Calculated properties

Ti4W4Co4Ni3Pt (#71)
functional: optPBE-vdW
N(E) within ~0.4 eV of EF: 1.042 states/eV per atom
alloy formation enthalpy from the Pmmm parent compounds TiWCoPt and TiWCoNi: 4.582 meV per atom

Ti4SiBi2 (101) surface (#140), d_slab = 4.4 Å
functional: MACE-MPA-0 (machine-learned potential)
surface formation energy: 1.23 J/m²

La12PdAuIn4 (#189)
functional: DFT (PBEsol)
C33: 49.38 GPa
C44: 23.23 GPa
max. Γ phonon freq. (computed cell): 128.5 cm^-1
Hill-averaged Poisson ratio: 0.322
aggregate compressional wave velocity VP: 2.992 km s⁻¹
speed of sound (shear waves, polycrystal): 1.534 km s⁻¹

Cu2FeSnS4 (#111)
functional: DFT (r2SCAN)
N(E) within ~0.4 eV of EF: 0.168 states/eV per atom
highest spin magnetic moment among all atomic sites: 3.190 μB